First-principles data

Li₅PS (space group P4/mmm) / AFQMC / cohesive energy Ec 3.181 eV/atom
BaSrCu₄ intermetallic (space group Immm) / r2SCAN+rVV10 / formation enthalpy 0.01 eV/atom
Ti₈Fe₂ZnCd intermetallic (space group I4/mmm), [001] axis strained uniaxially by -0.75% / r2SCAN meta-GGA / a 4.190 Å / c-axis length 21.29 Å / mass density 5.976 g/cm³ / mean distance to the closest neighbouring atom 2.695 Å / shortest Fe–neighbor distance in the first coordination shell 2.554 Å / longest Fe bond length in the first coordination shell 2.556 Å
strontium lead selenide Sr₄PbSe₅ (space group I4/m) / r2SCAN meta-GGA / directionally averaged hole effective mass (harmonic mean) 0.408 m_e
full-Heusler Co₂FeAl, biaxial ε∥ = -1%, (001) plane / DFT (PBEsol) / magnetic moment per atom 1.23 Bohr magnetons per atom [observed: unstrained Co2FeAl (Fm-3m): saturation moment per atom = 1.38 μB (at 4.2 or 5 K)]
LuH₂I (space group R-3m) / DFT-LDA / directionally averaged hole effective mass (harmonic mean) 0.229 m_e
Nb₃In intermetallic (space group P4/mmm) / HSE12s (remark: doubtful) / Fermi velocity averaged over the Fermi surface 3.472 10⁵ m/s
LaY2Cu (space group P4mm) / BEEF-vdW / lowest zone-centre optic mode frequency (negative when imaginary) 87.31 cm⁻¹